the reaction MoONCl* → MoOCl* + N* on Mo/N-terminated β-Mo2N(001) by rev-vdW-DF2 => Mo-N bond length in the transition state (breaking bond) 3.26 Å, ν‡ (magnitude of the imaginary frequency, fixed slab) 90 1/cm, transition-state net Bader charge of the adsorbate -1.51 e, ZPE difference between transition state and initial state -0.02 eV
the reaction Mo(N(CH3)2)4* + H* → Mo(N(CH3)2)3* + HN(CH3)2* on Mo(110) by rev-vdW-DF2 => Mo-N bond length in the transition state (breaking bond) 2.28 Å, N–H distance in the transition state, forming bond 1.35 Å, ν‡ (magnitude of the imaginary frequency, fixed slab) 1251 1/cm, transition-state net Bader charge of the adsorbate -0.81 e, ZPE difference between transition state and initial state -0.03 eV
the reaction Mo(CH3NCH2)* → Mo* + CH3NCH2* on Si-terminated hexagonal MoSi2(10-11) by rev-vdW-DF2 (remark: the surface itself rearranges) => Mo-N bond length in the transition state (breaking bond) 3.26 Å, ν‡ (magnitude of the imaginary frequency, fixed slab) 60 1/cm, transition-state net Bader charge of the adsorbate -1.01 e, ZPE difference between transition state and initial state 0.01 eV